amorphous SiO2 surface with 4.1 F atoms per nm², reaction Mo(PhEt)2 → Mo(PhEt)* + PhEt (Mo(PhEt)2 = bis(ethylbenzene)molybdenum), in-plane cell area 1.45 nm² by r2SCAN+rVV10 (remark: not checked against measurements; a structure isn't fully relaxed; one patch of a glass that a learned potential made; the slab has a lower form) → reaction energy (from the separated reactants to the separated products) 3.04 eV, reaction energy (from the separated reactants to the separated products, with the surface annealed) 2.50 eV
amorphous HfO2 with 6.7 OH per nm², carrying the product of Ru(chd)(CO)3 → Ru(chd)(CO)2* + CO, reaction Ru(chd)(CO)2* + H2 → RuH(CO)2(chd·H)* (and then RuC8H10O2 leaves to the gas), 1.19 nm² cell, gas at 10 Pa by transition-state theory on optB88-vdW//r2SCAN+rVV10 (remark: not checked against measurements; a higher saddle may lie on the way; a lower path may exist; one patch of a glass that a learned potential made) → log10 of the rate constant of the reaction from the adsorbed state in s⁻¹ (250 °C) 5.1
a-Si3N4 slab terminated by NH2 (4.3 nm⁻²) and NH (4.3 nm⁻²), reaction [C8H18O3P]* + Ru(tmm)(CO)3 → [C8H18O3P]Ru(tmm)(CO)2* + CO (Ru(tmm)(CO)3 = tricarbonyl(trimethylenemethane)ruthenium) at a full inhibitor layer of octylphosphonic acid (bound by OctPO3H2 + NH2* → PC8H18O3* + NH3; 4.3 per nm²), less one molecule per cell,, A = 1.16 nm², P = 10 Pa by transition-state theory on rev-vdW-DF2//r2SCAN+rVV10 (remark: not checked against measurements; a lower path may exist; a structure isn't fully relaxed; energies may be too low, as the slab itself rearranged; from a constrained structure, not a true saddle; its edge-sharing tetrahedra may be unusually reactive; one patch of a glass that a learned potential made; the reference layer relaxed to a lower form; the slab has a lower form; with estimated vibrations) → Arrhenius activation energy of the reaction from the adsorbed state (250 °C) 5.30 eV, log10 of the rate constant of the reaction from the adsorbed state in s⁻¹ (250 °C) -37.6, log10 of the reaction probability per collision (250 °C) -50.2
hydroxylated monoclinic ZrO2(-111) with 4.5 bridging OH nm⁻², reaction O-H* + MoCl5 → O-MoCl4* + HCl at a full inhibitor layer of trimethoxy(propyl)silane (bound by Si(nPr)(OMe)3 + H* → SiC5H13O2* + CH4O; 2.3 per nm²), less one molecule per cell,, in-plane cell area 1.33 nm² by rev-vdW-DF2//r2SCAN+rVV10 (remark: not checked against measurements; other bonds change too) → transition-state energy (relative to the separated reactants) -2.21 eV, shift of the transition-state energy by the inhibitor (inhibited less uninhibited surface, each at its best site) -0.51 eV, reaction energy (from the separated reactants to the adsorbed products) -2.48 eV, reaction energy (from the separated reactants to the separated products) -2.30 eV
OH-terminated wurtzite ZnO(0001) with a bridging hydroxyl density of 5.6 nm⁻², reaction C4H9S* → C4H8 + SH* at a full inhibitor layer of butanethiol (bound by BuSH + OH* → C4H9S* + H2O; 5.5 per nm²), in-plane cell area 1.44 nm² by ωB97M-V//r2SCAN+rVV10 (remark: r2SCAN+rVV10 missed its lab check on layers' densities and losses; the polar slab has an unscreened field) → activation barrier 3.04 eV, reaction energy (to the adsorbed products) 0.93 eV, reaction energy (to the separated products) 1.44 eV, desorption energy of the gaseous product 0.51 eV
clean W(110) surface, reaction Hf(NMe2)4 → C8H23HfN4* + H* (by C-H scission; Hf(NMe2)4 = tetrakis(dimethylamido)hafnium) at a full inhibitor layer of (dimethylamino)dimethyl(3,3,3-trifluoropropyl)silane (bound by SiMe2(C2H4CF3)(NMe2) → SiC6H13NF3* + CH3*; 1.3 per nm²), A = 1.48 nm², P = 10 Pa by transition-state theory on rev-vdW-DF2//r2SCAN+rVV10 (remark: not checked against measurements; an unconfirmed saddle; assumes that the H is carried off; the inhibitors move aside, over an unknown barrier; with estimated vibrations) → log10 of the net rate per site in s⁻¹, ignoring competing reactions (150 °C) -1.4, log10 of the net rate per site in s⁻¹, ignoring competing reactions (250 °C) -2.4, log10 of the net rate per site in s⁻¹, ignoring competing reactions (350 °C) -3.1
amorphous Al2O3 with 7.2×10¹⁴ OH/cm², reaction C8H11O2Si* + H2 → C8H12O2Si + H* at a full inhibitor layer of trimethoxy(phenyl)silane (bound by SiPh(OMe)3 + H* → SiC8H11O2* + CH4O; 1.8 per nm²), A = 1.11 nm², P = 10 Pa by transition-state theory on ωB97M-V//r2SCAN+rVV10 (remark: r2SCAN+rVV10 missed its lab check on layers' densities and losses; a higher saddle may lie on the way; one patch of a glass that a learned potential made; the slab has a lower form) → Arrhenius activation energy of the reaction from the adsorbed state (250 °C) 2.14 eV, log10 of the rate constant of the reaction from the adsorbed state in s⁻¹ (250 °C) -10.1, log10 of the reaction probability per collision (250 °C) -23.5
clean Ru(10-10) surface, reaction Ru(EtCp)2 → C14H17Ru* + H* (by C-H scission; Ru(EtCp)2 = bis(ethylcyclopentadienyl)ruthenium) at a full inhibitor layer of aniline (bound by aniline → C6H6N* + ½ H2; 3.3 per nm²), less one molecule per cell,, in-plane cell area 0.92 nm² by rev-vdW-DF2//r2SCAN+rVV10 (remark: not checked against measurements; crowded by its periodic images; its electronic state is in doubt; r2SCAN+rVV10's magnetism here may be an artefact) → activation barrier (from the adsorbed state) 0.50 eV
clean TiN(100), reaction [C8H17O3P]H* + MoCl5 → [C8H17O3P]MoCl4* + HCl at a full inhibitor layer of octylphosphonic acid (bound by OctPO3H2 → PC8H18O3* + ½ H2; 5.0 per nm²), A = 1.78 nm², P = 10 Pa by transition-state theory on rev-vdW-DF2//r2SCAN+rVV10 (remark: not checked against measurements; a higher saddle may lie on the way; with estimated vibrations) → log10 of the reverse rate constant in s⁻¹ (400 °C) 2.6, log10 of the reaction probability per collision (400 °C) -13.9
Si(100)-(2×1), with one NH2 and one H on each dimer, and every NH2 on the same side of the row, reaction MoO2Cl2 → MoOCl2* + O*, 1.18 nm² cell, gas at 10 Pa by transition-state theory on r2SCAN+rVV10 (remark: this method missed its lab check on sticking probabilities; an approximate top, which may be no true saddle; its electronic state is in doubt; with estimated vibrations) → Arrhenius activation energy of the reaction from the adsorbed state (250 °C) 0.65 eV, log10 of the prefactor of the reaction from the adsorbed state in s⁻¹ (250 °C) 12.8, log10 of the rate constant of the reaction from the adsorbed state in s⁻¹ (250 °C) 6.5, log10 of the reverse rate constant in s⁻¹ (250 °C) -5.0, log10 of the reaction probability per collision (250 °C) -1.8
Si0.5Ge0.5(100)-(2×1), with one Cl on each dimer atom, reaction Cl* + Si3H8 → SiH3* + SiH2(SiH3)Cl, 1.22 nm² cell, gas at 10 Pa by transition-state theory on r2SCAN+rVV10 (remark: this method missed its lab check on sticking probabilities; a lower path may exist; one random arrangement of the alloy; with estimated vibrations) → log10 of the net rate per site in s⁻¹, ignoring competing reactions (150 °C) -19.9, log10 of the net rate per site in s⁻¹, ignoring competing reactions (250 °C) -16.3, log10 of the net rate per site in s⁻¹, ignoring competing reactions (350 °C) -13.9, log10 of the net rate per site in s⁻¹, ignoring competing reactions (450 °C) -12.1
a-MoO3 surface (4.1 OH nm⁻²) representing the native oxide of molybdenum, reaction O-H* + RuCp2 → O-Ru(C5H5)* + CpH (RuCp2 = bis(cyclopentadienyl)ruthenium), A = 1.46 nm², P = 10 Pa by transition-state theory on HSE06-D3(BJ)//r2SCAN+rVV10 (remark: r2SCAN+rVV10 missed its lab check on sticking probabilities; a structure isn't fully relaxed; an electron probably moves on adsorption; an upper limit; from a constrained structure, not a true saddle; its electronic state is in doubt; one patch of a glass that a learned potential made; the adsorbed molecule is an ion; with estimated vibrations) → log10 of the rate constant of the reaction from the adsorbed state in s⁻¹ (250 °C) -17.8